First-principles data

Calculations on PbGe₃ [P4̄m2, tetragonal] with HSE06 yield a calculated band gap of 0.0 eV.